Calculations on a two-dimensional crystal of MnCoNiSe3 [No. 11] (N = 2 layers) with r2SCAN (remark: doubtful) yield a calculated band gap of 0.00 eV.

Calculations on Mg4Rh5Ge(110) surface [No. 123] (film 4.3 angstroms in thickness) with PBEsol yield a density of states within about 0.2 eV of the Fermi level of 1.360 states/eV per atom.

With GAM, we obtain for Mn_Ta (14-fold site) in Ta3W2Mo4 [No. 164] (1/12 substitution) a density of states within about 0.4 eV of the Fermi level of 0.484 states/eV per atom.

Calculations on Pt3Au(110) surface [No. 47] (film 11.4 angstroms in thickness) with r2SCAN yield a mean distance to the nearest neighbour of 2.761 Å, a distance between the film's outermost nuclei of 9.577 Å and a shortest distance between two atoms of 2.725 Å.

Calculations on the (10-10) surface of Mg3RuRh2Sn3 [P-62m] (6.5 Å film) with rMS-RPBEl (remark: doubtful: it includes the strain energy of another functional's geometry) yield a surface energy of 1.27 J/m².

With PBEsol, we obtain for neutral Bi_Te in La2BiSbTe2 [No. 115] (supercell size: 24 atoms, reference: pure elements) a defect formation energy of 1.89 eV.

Calculations on Ta substituting for Ti in Hf2TiSiC4 [P3m1] (1 in 4) with r2SCAN yield a substitution energy of 0.42 eV.

With v2-sregTM, we obtain for Mg4In4Sn(001) surface [No. 139] (film 4.4 angstroms in thickness) a work function of 3.77 eV.

With HSEsol, we obtain for LaAsS(010) surface [No. 62] (film 7.9 angstroms in thickness) an electron affinity of 4.32 eV.

Calculations on CaLaSi2 [No. 63] with r2SCAN+D3(BJ) yield an energy of formation of -0.72 eV per atom.

With PBEsol, we obtain for neutral Mg_Zn (14-fold site) in Mg5CuZn4 [No. 123] (supercell of 40 atoms) a density of states within about 0.4 eV of the Fermi level of 0.289 states/eV per atom.

With r2SCAN, we obtain for GeSiC [No. 8] a shortest distance between two atoms of 1.555 Å.